Simulation summary

We ran DFT-HSE06 on Mg4Zr4CuPd7 (Cm) and found that its average DOS within approximately ±0.4 eV of the Fermi level is 0.535 states/eV per atom.
We ran BLYP on NaBaP (F-43m) (remark: without LO-TO splitting) and found that its maximum zone-center phonon frequency (no LO-TO splitting) is 179 cm⁻¹.
When Nb6MnTl (Pm-3) is calculated with DFT-r2SCAN, the volume is 17.5 A^3/atom.
When TiSi4C5 (R3m) is calculated with MACE-MPA-0 (machine-learned potential), the lowest optical phonon frequency at Γ (imaginary shown as negative) is 118.4 cm⁻¹.
We ran DFT-PBEsol on Ta4AlSn (I422) and found that its ΔHf is 0.05 eV/atom.
We ran GW (G0W0@r2SCAN) on Ba3As2Sb (P-62m) (-1.2% biaxial strain in the (10-10) plane) and found that its calculated band gap is 1.08 eV.
We ran DFT-PBEsol on SrCuMnGe2 (I-4m2) (+2% uniaxial strain along [001]) and found that its magnetization M is 0.65 μB per atom.
We ran DFT-PBEsol on TaNi (Pnma) and found that its θD from elastic constants is 307.8 K.
When MgCdZnTe3 (P63mc) is calculated with DFT-HSE06, the calculated band gap is 1.89 eV.
We ran MS-PBEl on lithium persulfide (LiS) (P6_3/mmc) (+4.5% biaxial strain in the (0001) plane) and found that its calculated smallest direct gap is 1.980 eV.
When Ba3MgFe2O9 (P-3m1) is calculated with PET-OMat-S (machine-learned potential) (remark: without LO-TO splitting), the maximum zone-center phonon frequency (no LO-TO splitting) is 509 cm⁻¹.
When Nb2W3Mo4 (P-3m1) is calculated with DFT-r2SCAN, the unit cell dimension a is 4.492 Å, the c-axis length is 8.322 Å, the volumetric mass density is 12.80 g/cm^3 and the mean nearest-neighbour (NN) spacing is 2.735 Å.